Relaxed structures from a DFT study of these cases:
- an O vacancy with added 2 H near the interface of SiO2 on the polar faces of 4H-SiC
- an O vacancy near the interface of SiO2 on the polar faces of 4H-SiC

They can include metastable forms and reference structures, such as a clean host or a free molecule. Learned potentials proposed many of the starting structures, and made any amorphous part.

A periodic cell (C91H10O62Si120), relaxed in r2SCAN:
283
Lattice="11.0972 0 0 -0.4268 11.089 0 -0.8096 0.6209 25.9901" pbc="T T T"
C 4.055 4.641 0.532
C 4.924 1.63 0.643
C 10.833 0.128 0.743
C 1.88 2.391 0.729
C 9.983 3.067 0.712
C 6.145 6.861 0.699
C 3.155 7.621 0.651
C 8.264 9.031 0.693
C 2.302 10.56 0.742
C 7.931 1.025 0.761
C 7.019 3.888 0.782
C 1.058 5.37 0.817
C 9.202 6.05 0.782
C 0.172 8.301 0.8
C 5.288 9.813 0.778
Si 3.619 2.9 1.232
Si 0.6 3.621 1.304
Si 5.733 5.13 1.305
Si 2.781 5.869 1.266
Si 7.858 7.314 1.324
Si 4.867 8.086 1.335
Si 1.882 8.824 1.348
Si 7.016 10.315 1.28
Si 1.446 0.672 1.358
Si 6.579 2.174 1.361
Si 8.729 4.32 1.374
Si -0.208 6.587 1.427
Si 9.973 9.512 1.364
Si 4.019 11.041 1.353
Si 9.622 1.382 1.47
C 1.462 0.679 3.242
C 6.584 2.157 3.243
C 3.614 2.903 3.159
C 0.613 3.627 3.213
C 8.734 4.362 3.25
C 5.73 5.118 3.204
C 2.782 5.859 3.183
C 7.879 7.32 3.216
C 4.878 8.078 3.22
C 1.9 8.814 3.234
C 9.994 9.534 3.248
C 7.028 10.314 3.193
C 4.027 11.039 3.234
C 9.597 1.404 3.309
C -0.225 6.587 3.285
Si 3.178 1.184 3.849
Si 5.304 3.394 3.847
Si 2.335 4.133 3.817
Si 7.442 5.599 3.849
Si 6.594 8.573 3.832
Si 6.163 0.433 3.86
Si 0.207 1.915 3.894
Si 8.294 2.642 3.883
Si 10.445 4.855 3.875
Si 4.464 6.351 3.852
Si 1.496 7.081 3.861
Si 9.581 7.813 3.88
Si 3.604 9.312 3.865
Si 0.613 10.038 3.872
Si 8.723 10.764 3.886
C 5.309 3.388 5.747
C 2.338 4.129 5.731
C 7.444 5.602 5.743
C 4.462 6.352 5.747
C 6.592 8.57 5.734
C 6.166 0.422 5.753
C 3.181 1.178 5.754
C 0.199 1.909 5.777
C 8.295 2.639 5.765
C 10.443 4.856 5.76
C 1.491 7.082 5.753
C 9.582 7.816 5.766
C 3.607 9.309 5.761
C 0.619 10.039 5.769
C 8.723 10.766 5.77
Si 1.478 0.678 6.396
Si 9.579 1.405 6.379
Si 6.584 2.144 6.376
Si 3.609 2.898 6.386
Si 0.637 3.636 6.377
Si 8.729 4.367 6.369
Si 5.733 5.117 6.368
Si 2.762 5.85 6.383
Si -0.219 6.585 6.369
Si 7.865 7.333 6.363
Si 4.887 8.075 6.378
Si 1.905 8.807 6.39
Si 10.008 9.54 6.394
Si 7.015 10.284 6.391
Si 4.034 11.032 6.39
C 8.731 4.364 8.249
C -0.215 6.588 8.248
C 7.862 7.338 8.24
C 1.477 0.679 8.289
C 9.577 1.399 8.255
C 6.581 2.134 8.261
C 3.612 2.892 8.286
C 0.642 3.635 8.258
C 5.729 5.117 8.251
C 2.759 5.848 8.283
C 4.887 8.073 8.272
C 1.905 8.805 8.281
C 10.01 9.543 8.281
C 7.014 10.287 8.286
C 4.033 11.028 8.288
Si 6.994 3.864 8.843
Si 9.162 6.12 8.832
Si 7.875 0.924 8.916
Si 4.882 1.659 8.941
Si 1.908 2.408 8.926
Si 10.039 3.113 8.853
Si 4.034 4.615 8.922
Si 1.051 5.353 8.913
Si 6.164 6.838 8.895
Si 3.188 7.573 8.92
Si 0.196 8.308 8.903
Si 8.296 9.053 8.905
Si 5.309 9.792 8.925
Si 2.329 10.531 8.917
Si -0.665 11.273 8.909
C 10.05 3.1 10.717
C 6.985 3.853 10.695
C 9.161 6.124 10.682
C 7.878 0.927 10.829
C 1.907 2.415 10.835
C 4.038 4.614 10.83
C 1.051 5.348 10.825
C 6.166 6.835 10.792
C 3.192 7.573 10.827
C 0.192 8.301 10.796
C 8.295 9.05 10.802
C 5.309 9.79 10.831
C 2.325 10.53 10.807
C -0.669 11.28 10.803
C 4.88 1.656 10.872
Si 8.732 4.359 11.113
Si 1.471 0.681 11.417
Si 5.771 5.097 11.399
Si -0.258 6.566 11.405
Si 7.881 7.304 11.397
Si 1.895 8.805 11.426
Si 10.012 9.548 11.405
Si 7.021 10.284 11.447
Si 9.586 1.431 11.46
Si 6.606 2.168 11.458
Si 3.6 2.906 11.506
Si 0.603 3.627 11.464
Si 2.764 5.849 11.462
Si 4.901 8.066 11.471
Si 4.02 11.003 11.484
C 8.739 4.342 12.838
C 1.475 0.681 13.276
C 5.815 5.083 13.281
C -0.285 6.538 13.309
C 7.9 7.275 13.295
C 1.877 8.8 13.303
C 10.015 9.562 13.276
C 7.021 10.282 13.337
C 9.583 1.456 13.442
C 6.619 2.178 13.394
C 0.565 3.629 13.421
C 2.783 5.862 13.37
C 4.918 8.058 13.415
C 4.017 10.983 13.406
C 3.582 2.923 13.472
Si 7.636 5.442 13.812
Si 8.355 2.882 13.896
Si 10.195 4.797 13.865
Si 4.554 6.302 13.934
Si 1.42 7.076 13.908
Si 9.596 7.819 13.86
Si 0.617 10.048 13.897
Si 8.728 10.781 13.944
Si 6.166 0.427 13.97
Si 3.162 1.149 13.974
Si 0.225 1.877 14.005
Si 5.347 3.414 13.973
Si 6.662 8.53 13.975
Si 3.556 9.219 14.041
Si 2.247 4.197 14.053
C 8.718 4.411 15.163
H 1.261 7.15 15.355
O 9.539 7.95 15.492
O 0.669 10.213 15.545
O 6.043 0.414 15.585
O 2.957 1.027 15.607
O 5.512 3.625 15.607
O 4.793 6.166 15.566
O 6.988 8.566 15.611
O 8.733 10.522 15.578
O 0.429 1.662 15.668
O 1.998 4.478 15.672
O 3.33 8.945 15.662
Si 8.486 9.01 16.145
Si 1.53 0.545 16.235
H 8.698 4.452 16.249
Si 5.19 4.916 16.532
Si 6.218 0.727 17.145
H 10.398 1.733 17.101
Si 2.405 5.132 17.107
O 2.443 6.748 17.101
Si 3.082 8.243 17.118
O 7.442 1.769 17.297
O 3.886 4.571 17.424
O 6.282 5.284 17.662
O 8.757 8.95 17.714
O 4.883 1.43 17.754
O 4.543 8.168 17.795
O 1.214 11.498 17.838
O 6.089 10.389 17.867
O 10.005 1.5 17.954
O 2.091 9.1 18.072
O 1.509 4.583 18.337
Si 8.593 2.125 18.374
O 8.712 3.746 18.512
Si 5.584 9.053 18.642
O 8.952 6.455 18.681
Si 8.396 7.962 18.938
Si 1.474 10.316 18.947
Si 4.571 2.201 19.149
O 6.784 8.051 19.055
O 3.013 2.603 19.282
Si 5.893 5.026 19.256
O 5.516 3.464 19.402
Si 8.706 5.053 19.471
Si 1.895 3.695 19.652
H 4.837 5.909 19.741
O 0.07 9.993 19.669
O 8.133 1.41 19.756
O 4.857 9.547 19.985
O 7.239 5.221 20.139
O 0.542 2.96 20.161
O 2.505 10.666 20.168
O 4.975 1.153 20.303
O 9.068 8.535 20.278
O 9.812 4.831 20.624
Si 4.054 10.754 20.673
Si 10.09 9.656 20.827
O 2.424 4.642 20.891
Si 8.65 1.125 21.255
Si -0.512 3.548 21.252
O 9.227 10.941 21.298
O 9.523 2.428 21.683
O 0.989 6.651 21.787
O -0.245 8.999 22.104
O 7.338 0.904 22.198
Si 1.621 5.209 22.189
O 4.495 10.652 22.23
O 0.401 4.144 22.471
Si 0.1 7.58 22.774
O 9.807 6.776 23.109
Si 5.605 11.515 23.057
O 2.463 5.472 23.552
O 5.219 1.588 23.797
O 8.361 4.395 23.997
O 1.028 7.789 24.115
O 4.073 3.694 24.24
Si 9.347 5.708 24.248
O 2.651 1.523 24.346
O 9.643 2.051 24.284
O 5.041 5.987 24.307
O 3.866 8.154 24.282
O 6.652 8.231 24.296
O 2.239 10.029 24.297
O 8.683 10.387 24.326
O 6.129 10.639 24.297
O -0.039 11.327 24.309
H -0.518 5.03 24.625
Si 3.648 5.17 24.631
Si 4.078 2.19 24.746
Si 5.275 7.51 24.824
Si 2.354 8.494 24.782
Si 7.294 9.671 24.833
Si 1.462 11.299 24.886
Si 9.585 11.663 24.868
Si 8.629 3.112 24.997
O 7.338 2.102 25.345
O 8.641 6.702 25.334
H 1.02 2.998 25.621
H 6.226 4.499 25.677
H 0.276 6.073 25.723
H -0.655 8.869 25.695
H 4.448 10.436 25.675

A periodic cell (C91H10O62Si120), relaxed in r2SCAN:
283
Lattice="11.0972 0 0 -0.4268 11.089 0 -0.8096 0.6209 25.9901" pbc="T T T"
C 4.062 4.65 0.519
C 4.93 1.638 0.638
C 3.168 7.64 0.645
C 7.946 1.04 0.75
C 1.886 2.395 0.732
C 9.999 3.069 0.736
C 1.032 5.349 0.719
C 6.15 6.875 0.699
C 8.265 9.041 0.703
C 2.308 10.572 0.744
C 10.843 0.128 0.75
C 7.023 3.894 0.775
C 9.155 6.06 0.768
C 0.175 8.306 0.777
C 5.295 9.823 0.785
Si 3.624 2.907 1.226
Si 2.763 5.872 1.207
Si 0.604 3.622 1.301
Si 5.737 5.139 1.298
Si 7.847 7.33 1.347
Si 4.872 8.097 1.34
Si 1.885 8.833 1.338
Si 7.022 10.33 1.281
Si 1.452 0.678 1.364
Si 6.587 2.181 1.352
Si 8.731 4.322 1.373
Si -0.221 6.579 1.357
Si 9.978 9.514 1.365
Si 4.024 11.051 1.355
Si 9.629 1.383 1.477
C 2.765 5.861 3.142
C 1.464 0.683 3.245
C 6.586 2.161 3.236
C 3.616 2.908 3.154
C 0.615 3.632 3.207
C 8.73 4.364 3.248
C 5.727 5.123 3.196
C -0.235 6.583 3.237
C 7.87 7.33 3.228
C 4.877 8.084 3.221
C 1.897 8.819 3.224
C 9.995 9.535 3.246
C 7.028 10.322 3.194
C 4.027 11.045 3.235
C 9.599 1.405 3.314
Si 3.179 1.189 3.848
Si 5.304 3.398 3.84
Si 2.334 4.139 3.805
Si 7.438 5.603 3.847
Si 4.452 6.354 3.833
Si 1.485 7.081 3.833
Si 6.589 8.581 3.837
Si 6.163 0.438 3.859
Si 0.208 1.92 3.893
Si 8.294 2.643 3.881
Si 10.443 4.859 3.861
Si 9.581 7.812 3.868
Si 3.6 9.316 3.861
Si 0.612 10.041 3.87
Si 8.724 10.765 3.887
C 5.307 3.39 5.741
C 2.337 4.132 5.722
C 10.44 4.859 5.749
C 7.44 5.604 5.74
C 4.453 6.353 5.733
C 1.484 7.082 5.734
C 6.587 8.574 5.736
C 6.164 0.425 5.751
C 3.179 1.181 5.752
C 0.197 1.912 5.775
C 8.292 2.64 5.762
C 9.582 7.815 5.756
C 3.602 9.312 5.756
C 0.617 10.041 5.765
C 8.721 10.766 5.77
Si 1.476 0.68 6.393
Si 9.577 1.406 6.377
Si 6.581 2.146 6.374
Si 3.606 2.901 6.38
Si 0.635 3.639 6.37
Si 8.726 4.369 6.364
Si 5.727 5.119 6.361
Si 2.756 5.852 6.373
Si -0.222 6.586 6.362
Si 7.863 7.335 6.358
Si 4.881 8.076 6.372
Si 1.901 8.806 6.382
Si 10.006 9.54 6.39
Si 7.012 10.287 6.392
Si 4.031 11.034 6.387
C 8.728 4.365 8.244
C 5.724 5.118 8.245
C -0.218 6.588 8.241
C 7.859 7.339 8.236
C 1.474 0.679 8.286
C 9.574 1.399 8.252
C 6.577 2.134 8.258
C 3.608 2.893 8.282
C 0.639 3.636 8.253
C 2.754 5.849 8.275
C 4.883 8.072 8.267
C 1.901 8.804 8.275
C 10.007 9.542 8.277
C 7.011 10.288 8.285
C 4.03 11.028 8.285
Si 10.035 3.114 8.85
Si 6.99 3.865 8.838
Si 9.159 6.12 8.827
Si 7.871 0.925 8.914
Si 4.878 1.659 8.938
Si 1.904 2.409 8.922
Si 4.029 4.616 8.917
Si 1.048 5.353 8.908
Si 6.161 6.838 8.889
Si 3.183 7.573 8.915
Si 0.193 8.307 8.899
Si 8.293 9.053 8.903
Si 5.304 9.792 8.923
Si 2.325 10.53 8.914
Si -0.668 11.273 8.906
C 10.046 3.099 10.713
C 6.981 3.853 10.691
C 9.157 6.123 10.678
C 7.874 0.926 10.828
C 1.902 2.413 10.832
C 4.032 4.613 10.827
C 1.047 5.346 10.821
C 6.161 6.834 10.789
C 3.187 7.571 10.824
C 0.188 8.299 10.792
C 8.291 9.049 10.8
C 5.304 9.789 10.83
C 2.321 10.528 10.805
C -0.673 11.278 10.801
C 4.875 1.655 10.87
Si 8.728 4.358 11.11
Si 1.467 0.679 11.416
Si 5.766 5.096 11.395
Si -0.262 6.565 11.401
Si 7.877 7.303 11.394
Si 1.891 8.803 11.424
Si 10.008 9.547 11.402
Si 7.016 10.283 11.446
Si 9.583 1.429 11.458
Si 6.601 2.167 11.455
Si 3.595 2.904 11.505
Si 0.599 3.625 11.461
Si 2.759 5.847 11.46
Si 4.896 8.064 11.469
Si 4.015 11.002 11.484
C 8.734 4.339 12.835
C 1.471 0.677 13.276
C 5.81 5.08 13.278
C -0.29 6.534 13.305
C 7.895 7.272 13.292
C 1.873 8.797 13.3
C 10.01 9.559 13.273
C 7.016 10.28 13.338
C 9.579 1.452 13.442
C 6.615 2.176 13.39
C 0.56 3.625 13.419
C 2.777 5.859 13.37
C 4.914 8.055 13.415
C 4.013 10.981 13.409
C 3.577 2.919 13.472
Si 7.631 5.439 13.809
Si 8.35 2.879 13.893
Si 10.19 4.794 13.862
Si 4.549 6.298 13.934
Si 1.414 7.074 13.906
Si 9.591 7.815 13.856
Si 0.612 10.044 13.895
Si 8.724 10.777 13.944
Si 6.163 0.427 13.972
Si 3.156 1.145 13.979
Si 0.221 1.872 14.007
Si 5.343 3.411 13.97
Si 6.657 8.527 13.975
Si 3.55 9.216 14.042
Si 2.242 4.194 14.052
C 8.713 4.408 15.161
H 1.251 7.148 15.353
O 9.536 7.943 15.488
O 0.662 10.203 15.544
O 6.048 0.428 15.589
O 2.947 1.017 15.614
O 5.508 3.617 15.604
O 4.79 6.159 15.565
O 6.985 8.56 15.61
O 8.73 10.515 15.579
O 0.424 1.652 15.67
O 1.99 4.471 15.672
O 3.321 8.941 15.662
Si 8.485 9.002 16.145
Si 1.521 0.532 16.243
H 8.693 4.448 16.247
Si 5.184 4.906 16.53
H 10.39 1.736 17.085
Si 2.398 5.123 17.107
O 2.441 6.739 17.098
Si 3.074 8.236 17.119
Si 6.213 0.732 17.152
O 7.433 1.776 17.322
O 3.879 4.559 17.42
O 6.275 5.269 17.663
O 8.76 8.935 17.713
O 4.873 1.427 17.761
O 4.536 8.167 17.794
O 1.196 11.471 17.848
O 10.005 1.499 17.941
O 6.083 10.387 17.864
O 2.08 9.083 18.079
O 1.504 4.579 18.341
Si 8.6 2.118 18.388
O 8.725 3.738 18.547
Si 5.58 9.05 18.638
O 8.949 6.444 18.705
Si 8.389 7.953 18.94
O 6.777 8.04 19.041
Si 1.468 10.295 18.963
Si 4.551 2.196 19.157
O 2.988 2.588 19.288
Si 5.876 5.021 19.256
O 5.487 3.464 19.414
Si 8.696 5.046 19.502
Si 1.879 3.692 19.66
H 4.823 5.913 19.732
O 0.08 9.956 19.717
O 8.161 1.386 19.766
O 4.864 9.542 19.987
O 7.218 5.213 20.145
O 0.515 2.986 20.176
O 2.51 10.65 20.175
O 4.964 1.15 20.31
O 9.041 8.533 20.287
O 9.774 4.839 20.687
Si 4.06 10.746 20.681
O 2.424 4.631 20.898
Si 10.081 9.625 20.861
Si 8.665 1.112 21.272
Si -0.522 3.558 21.296
O 9.241 10.926 21.331
O 9.527 2.417 21.708
O 1.009 6.648 21.796
O 7.342 0.901 22.199
Si 1.628 5.2 22.2
O -0.312 8.931 22.152
O 4.516 10.642 22.234
O 0.41 4.142 22.506
Si 0.156 7.551 22.837
H 7.602 6.368 22.903
Si 5.606 11.53 23.061
O 10.04 6.634 23.387
O 2.481 5.471 23.554
O 5.199 1.605 23.773
Si 8.622 6.01 23.875
O 8.566 4.373 24.005
O 1.126 7.848 24.108
O 4.123 3.72 24.244
O 9.716 2.054 24.306
O 5.057 6.02 24.305
O 3.904 8.198 24.275
O 6.62 8.317 24.267
O 2.318 10.097 24.313
O 8.685 10.402 24.33
O 6.135 10.716 24.341
O -0.021 11.286 24.315
O 2.628 1.582 24.354
Si 3.669 5.188 24.628
Si 4.078 2.213 24.74
Si 5.292 7.544 24.826
Si 2.412 8.557 24.788
Si 7.286 9.72 24.848
Si 1.479 11.331 24.892
Si 9.611 11.657 24.878
Si 8.715 3.123 25.021
O 7.392 2.123 25.339
O 8.35 6.693 25.315
H 1.023 3.001 25.624
H 0.173 5.984 25.611
H 6.23 4.493 25.671
H -0.646 8.906 25.671
H 4.455 10.45 25.682

A periodic cell (C91H10O62Si120, charge +1, net moment 1 μB), relaxed in r2SCAN:
283
Lattice="11.0972 0 0 -0.4268 11.089 0 -0.8096 0.6209 25.9901" pbc="T T T"
C 4.06 4.651 0.515
C 4.927 1.639 0.634
C 3.166 7.641 0.641
C 10.841 0.13 0.746
C 7.947 1.042 0.742
C 1.884 2.397 0.727
C 9.997 3.07 0.731
C 1.03 5.351 0.713
C 6.149 6.876 0.695
C 8.264 9.043 0.699
C 2.306 10.574 0.739
C 7.02 3.895 0.77
C 9.155 6.06 0.756
C 0.174 8.309 0.773
C 5.292 9.825 0.78
Si 3.622 2.91 1.22
Si 2.762 5.875 1.2
Si 6.58 2.183 1.347
Si 0.601 3.625 1.295
Si 5.733 5.142 1.291
Si 7.844 7.335 1.342
Si 4.868 8.099 1.334
Si 1.884 8.836 1.331
Si 7.018 10.332 1.275
Si 4.02 11.054 1.349
Si 1.45 0.68 1.358
Si 8.728 4.324 1.368
Si -0.223 6.583 1.351
Si 9.975 9.517 1.359
Si 9.628 1.386 1.473
C 2.764 5.861 3.139
C 1.463 0.685 3.241
C 6.586 2.16 3.231
C 3.615 2.908 3.151
C 0.615 3.633 3.203
C 8.729 4.365 3.244
C 5.726 5.123 3.192
C -0.235 6.584 3.233
C 7.871 7.33 3.223
C 4.876 8.084 3.217
C 1.896 8.82 3.22
C 9.995 9.536 3.243
C 7.027 10.322 3.191
C 4.026 11.046 3.231
C 9.598 1.406 3.311
Si 3.177 1.191 3.845
Si 5.301 3.4 3.836
Si 2.332 4.141 3.802
Si 7.435 5.605 3.844
Si 4.449 6.355 3.83
Si 1.484 7.084 3.829
Si 6.587 8.584 3.834
Si 6.16 0.439 3.856
Si 0.206 1.922 3.89
Si 8.292 2.645 3.877
Si 10.441 4.861 3.857
Si 9.58 7.815 3.865
Si 3.598 9.318 3.858
Si 0.611 10.043 3.866
Si 8.722 10.767 3.884
C 6.164 0.424 5.749
C 3.18 1.181 5.75
C 5.308 3.389 5.738
C 2.337 4.132 5.72
C 10.441 4.859 5.746
C 7.44 5.604 5.738
C 4.454 6.352 5.731
C 1.485 7.082 5.731
C 6.588 8.573 5.732
C 0.198 1.912 5.773
C 8.292 2.64 5.76
C 9.583 7.816 5.754
C 3.603 9.311 5.754
C 0.617 10.041 5.763
C 8.721 10.766 5.768
Si 1.477 0.679 6.393
Si 9.579 1.406 6.376
Si 6.583 2.144 6.374
Si 3.608 2.9 6.38
Si 0.636 3.638 6.37
Si 8.728 4.368 6.362
Si 5.729 5.118 6.36
Si 2.758 5.851 6.372
Si -0.22 6.585 6.36
Si 7.865 7.334 6.357
Si 4.883 8.075 6.371
Si 1.902 8.805 6.381
Si 10.008 9.539 6.389
Si 7.014 10.286 6.391
Si 4.032 11.033 6.387
C 8.729 4.365 8.242
C 5.724 5.119 8.243
C -0.216 6.588 8.24
C 7.859 7.34 8.234
C 1.474 0.679 8.285
C 9.574 1.4 8.252
C 6.578 2.134 8.257
C 3.609 2.894 8.281
C 0.64 3.636 8.252
C 2.755 5.85 8.274
C 4.883 8.073 8.266
C 1.902 8.804 8.274
C 10.007 9.543 8.276
C 7.011 10.288 8.284
C 4.03 11.029 8.284
Si 6.992 3.863 8.84
Si 9.161 6.12 8.828
Si 7.873 0.923 8.918
Si 4.88 1.658 8.942
Si 1.907 2.407 8.926
Si 10.037 3.113 8.853
Si 4.031 4.614 8.919
Si 1.051 5.352 8.911
Si 6.163 6.837 8.892
Si 3.186 7.572 8.918
Si 0.195 8.306 8.901
Si 8.295 9.052 8.905
Si 5.306 9.79 8.926
Si 2.328 10.529 8.916
Si -0.666 11.272 8.909
C 10.048 3.098 10.716
C 6.981 3.852 10.691
C 9.158 6.124 10.677
C 7.875 0.927 10.828
C 1.903 2.414 10.832
C 4.034 4.613 10.827
C 1.048 5.347 10.822
C 6.162 6.835 10.788
C 3.189 7.572 10.824
C 0.189 8.3 10.792
C 8.291 9.049 10.8
C 5.305 9.789 10.83
C 2.322 10.529 10.805
C -0.672 11.279 10.801
C 4.876 1.655 10.87
Si 8.725 4.362 11.113
Si 1.466 0.681 11.422
Si 5.765 5.098 11.4
Si -0.263 6.566 11.408
Si 7.876 7.305 11.399
Si 1.89 8.805 11.43
Si 10.007 9.548 11.408
Si 9.581 1.43 11.467
Si 6.601 2.169 11.462
Si 3.595 2.906 11.513
Si 0.598 3.627 11.47
Si 2.759 5.849 11.467
Si 4.896 8.066 11.476
Si 7.015 10.285 11.453
Si 4.015 11.004 11.491
C 8.739 4.335 12.837
C 1.473 0.677 13.277
C 5.813 5.079 13.278
C -0.288 6.534 13.307
C 7.898 7.27 13.293
C 1.874 8.796 13.302
C 10.012 9.559 13.275
C 7.018 10.279 13.339
C 9.581 1.451 13.444
C 6.616 2.175 13.392
C 0.562 3.625 13.421
C 2.78 5.859 13.372
C 4.916 8.054 13.416
C 4.014 10.98 13.411
C 3.579 2.919 13.475
Si 7.632 5.439 13.815
Si 8.35 2.88 13.9
Si 10.191 4.795 13.869
Si 4.551 6.298 13.941
Si 1.416 7.074 13.913
Si 9.592 7.816 13.863
Si 0.612 10.045 13.902
Si 6.163 0.427 13.98
Si 3.156 1.145 13.986
Si 0.222 1.873 14.015
Si 5.344 3.412 13.978
Si 6.658 8.527 13.982
Si 8.724 10.776 13.952
Si 2.242 4.195 14.061
Si 3.551 9.216 14.05
C 8.713 4.41 15.164
H 1.25 7.148 15.358
O 9.537 7.944 15.491
O 0.661 10.206 15.547
O 6.046 0.426 15.592
O 2.947 1.016 15.617
O 5.513 3.62 15.607
O 4.796 6.159 15.567
O 6.988 8.559 15.612
O 8.731 10.513 15.582
O 0.428 1.654 15.672
O 1.986 4.474 15.674
O 3.32 8.937 15.664
Si 8.486 9.001 16.155
Si 1.521 0.532 16.253
H 8.691 4.451 16.25
Si 5.186 4.907 16.539
H 10.396 1.746 17.104
Si 2.396 5.124 17.114
O 2.44 6.738 17.096
Si 3.074 8.234 17.127
Si 6.216 0.727 17.159
O 7.438 1.77 17.318
O 3.877 4.557 17.418
O 6.276 5.27 17.668
O 8.761 8.933 17.72
O 4.876 1.421 17.766
O 4.538 8.165 17.793
O 6.089 10.38 17.862
O 1.194 11.471 17.854
O 10.005 1.491 17.951
O 2.08 9.085 18.08
O 1.502 4.576 18.344
Si 8.599 2.116 18.392
O 8.725 3.736 18.543
Si 5.582 9.046 18.641
O 8.951 6.441 18.703
Si 8.389 7.947 18.945
O 6.777 8.034 19.043
Si 1.467 10.293 18.97
Si 4.553 2.193 19.161
O 2.992 2.587 19.286
Si 5.88 5.019 19.264
O 5.492 3.461 19.412
Si 8.7 5.043 19.502
Si 1.881 3.687 19.662
H 4.826 5.91 19.738
O 0.078 9.951 19.718
O 8.151 1.388 19.768
O 4.863 9.542 19.986
O 7.224 5.21 20.15
O 0.518 2.978 20.179
O 2.508 10.647 20.18
O 4.963 1.148 20.317
O 9.041 8.526 20.293
O 9.78 4.836 20.685
Si 4.059 10.743 20.682
O 2.425 4.627 20.899
Si 10.078 9.623 20.862
Si 8.663 1.112 21.27
Si -0.52 3.553 21.295
O 9.236 10.924 21.329
O 9.526 2.415 21.709
O 1.008 6.647 21.794
O 7.343 0.9 22.204
Si 1.625 5.198 22.196
O -0.315 8.933 22.156
O 4.515 10.636 22.237
O 0.409 4.14 22.508
Si 0.155 7.551 22.832
H 7.597 6.373 22.896
Si 5.605 11.528 23.056
O 10.041 6.632 23.388
O 2.478 5.472 23.552
O 5.199 1.602 23.774
Si 8.62 6.012 23.864
O 8.555 4.377 24.005
O 1.123 7.848 24.107
O 4.128 3.722 24.244
O 9.713 2.055 24.304
O 5.059 6.02 24.304
O 3.904 8.2 24.271
O 6.624 8.315 24.266
O 2.321 10.1 24.311
O 8.685 10.401 24.329
O 6.131 10.715 24.342
O -0.022 11.286 24.311
O 2.624 1.587 24.352
Si 3.669 5.189 24.618
Si 4.076 2.214 24.731
Si 5.291 7.545 24.817
Si 2.41 8.558 24.778
Si 7.285 9.721 24.84
Si 1.479 11.333 24.883
Si 9.61 11.657 24.869
Si 8.713 3.125 25.013
O 7.391 2.122 25.338
O 8.352 6.695 25.311
H 1.021 3.003 25.619
H 0.17 5.987 25.606
H 6.227 4.493 25.666
H -0.646 8.908 25.666
H 4.454 10.451 25.677
